Q: What does r2SCAN with HSE06 band edges give for a tungsten interstitial (W(i)) in zirconia (ZrO2) in No. 137 (remark: further charges may be stable)?
A: The charge-state transition level (6+/4+) referenced to the VBM is 2.78 eV, the charge-state transition level (6+/4+) under the CBM is 2.92 eV, the charge-state transition level (4+/2+) referenced to the VBM is 2.97 eV and the charge-state transition level (4+/2+) under the CBM is 2.74 eV.

Task: estimate the r²SCAN result for the potassium iridium oxide K2IrO4 in No. 12.
Answer: unsigned quadrupole coupling constant (QCC) of Ir 469 MHz and position of the highest-frequency peak in the iridium NQR spectrum 236 MHz

Task: estimate the r2SCAN+rVV10 result for P3121 BiPO4(10-10) on Cmcm InI(001).
Answer: ideal work of separation 0.58 J m-2 and potential step due to the interface dipole 0.43 eV

Task: estimate the r2SCAN with HSE06 band edges result for W on Bi's site in BaBi2O6 in P-31m (in equilibrium with the phases into which the crystal would decompose).
Answer: formation energy in the +1 charge state with the Fermi level at the valence band maximum -0.96 eV

Q: What does r²SCAN give for AlCuOTe in No. 129?
A: The formation energy is -1.1 eV/atom.

Q: What does r2SCAN with HSE06 band edges give for nitrogen on the aluminum site (N(Al)) in calcium aluminum nitride Ca3AlN3 in No. 14?
A: The zero-phonon line for hole capture in charge state +1 is 1.83 eV, the reorganisation energy λ for hole capture by a centre of charge +1 is 0.71 eV, the avg. phonon energy (h⁺ capture at q = +1) is 78 meV, the lower bound on the Huang–Rhys factor S for hole capture in charge state +1 is 9.1, the classical barrier height Eb for nonradiative h⁺ capture at q = +1 is 0.44 eV and the peak emission energy Eem for hole capture at charge +1 (if radiative) is 1.12 eV.

Q: What does r2SCAN+SOC give for CrNi6In in P4/mmm?
A: The Cr orbital magnetic moment (spin quantization axis along c) is 0.001 Bohr magnetons and the orbital moment of Cr for a-axis magnetisation is 0.002 Bohr magnetons.

Q: What does r2SCAN+rVV10 shifted to the HSE06 gap give for RuRb2Br2Cl4 in No. 139?
A: The direct optical absorption coefficient α at λ = 589 nm is 0.58 per μm.

Q: What does r²SCAN give for AlAg2BSe4 in No. 82?
A: The per-axis rms displacement of Ag atoms from equilibrium at 0 K is 0.054 Å, the per-axis rms displacement of Al atoms from equilibrium at 0 K is 0.052 Å, the per-axis rms displacement of B atoms from equilibrium at 0 K is 0.061 Å and the per-axis rms displacement of Se atoms from equilibrium at 0 K is 0.043 Å.

Q: What does r2SCAN shifted to the HSE06 gap give for the sodium aluminum fluoride NaAlF5 in No. 15?
A: The direct optical absorption coefficient α at λ = 589 nm is 12 per μm.

Q: What does HSE06+SOC give for holes in KNiIO6 in P312 (remark: The holes are so heavy that they may hop rather than move in bands, which the calculation assumes)?
A: The thermopower at 900 K for a doping level of 1e+18 cm⁻³ is 916 uV/K, the thermopower at 900 K for a doping level of 1e+19 cm⁻³ is 717 uV/K, the thermopower at 900 K for a doping level of 1e+20 cm⁻³ is 519 uV/K and the thermopower at 900 K for a doping level of 1e+21 cm⁻³ is 319 uV/K.

Q: What does r2SCAN+SOC give for mobile holes (h⁺) in 4H-zinc selenide in No. 186?
A: The maximum PF/τ at 900 K is 29 ×10¹⁰ W/(m K² s).

Task: estimate the r²SCAN result for intermetallic NiAu2Zn4 in No. 139.
Answer: unsigned quadrupole coupling constant (QCC) of Au 74.7 MHz and position of the highest-frequency peak in the gold NQR spectrum 37.4 MHz

Task: estimate the r²SCAN result for intermetallic Sc2IrGa in No. 123.
Answer: unsigned quadrupole coupling constant (QCC) of Ir 90.6 MHz and position of the highest-frequency peak in the iridium NQR spectrum 45.3 MHz

Q: What does r2SCAN+rVV10 with HSE06 band edges give for Fm-3m PbS(100) on P-31m CdAs2O6(10-12) (remark: this method missed its lab check)?
A: The conduction band offset of PbS with respect to CdAs2O6 is -0.46 eV.

Task: estimate the HSE06 result for Li on Be's site next to Li on Be's site in wurtzite BeO in P63mc (remark: the host may rearrange around Li_Be–Li_Be(+1); shallow levels aren't counted).
Answer: q_max (most positive stable charge) 1 e